Simulation summary

| Crystal | Symmetry | Theory | K_0 [GPa] | measured |
|---|---|---|---|---|
| Y3ScO6 | R3 | r2SCAN meta-GGA | 155 | - |
| GeO2 | Fd-3m, no. 227 | r2SCAN meta-GGA | 139 | GeO2 (amorphous): bulk modulus 23.9 GPa |
| Nb5V2N8 | Cmcm | r2SCAN meta-GGA | 277 | - |
| Li2TiF6 | P42/mnm, no. 136 | r2SCAN meta-GGA | 57 | - |
| NiPdCu2 | P4/mmm, no. 123 | DFT (PBEsol) | 192 | - |
| WN2 | P-6m2, no. 187 | r2SCAN meta-GGA | 369 | - |
| Fe2GaO4 | P41 | r2SCAN+U | 195 | - |
| GdSI | Pmmn, no. 59 | r2SCAN+rVV10 | 21 | - |
| Ti4FeNi3Pb3Bi | R3m | r2SCAN meta-GGA | 116 | - |
| NbRh3Bi12 | R-3, no. 148 | r2SCAN meta-GGA | 72 | - |
| BiSnTe3 | P-31m, no. 162 | r2SCAN+rVV10 | 24 | - |
| Mn2Hf3MoN3 | P4/nmm, no. 129 | r2SCAN meta-GGA | 206 | - |
| Na3FeSc2Ir2O9 | P63/mmc, no. 194 | r2SCAN meta-GGA | 137 | - |
| Y5Cu6 | Cmmm, no. 65 | r2SCAN meta-GGA | 72 | - |
| VRu3Si2 | P-3m1 | r2SCAN meta-GGA | 274 | - |
| Mg4Si2O7(NH2)(OH) | Cm | r2SCAN+rVV10 | 69 | - |
| Co2O2(TeO3) | C2/c, no. 15 | r2SCAN+rVV10 | 100 | - |
| ThFe2AlC | Cmcm, no. 63 | r2SCAN meta-GGA | 129 | - |
| FeNi5Ge2 | I41/amd | r2SCAN meta-GGA | 200 | - |
| LiCo2Ga | I4/mmm, no. 139 | r2SCAN meta-GGA | 122 | - |
| BaTi8O16 | C2/c, no. 15 | r2SCAN+U | 134 | - |
| Mg3InN3 | R3m | r2SCAN meta-GGA | 122 | - |
| Mn2MoGe | Fm-3m | DFT (PBEsol) | 268 | - |
| ZrAuAl | F-43m | r2SCAN meta-GGA | 128 | - |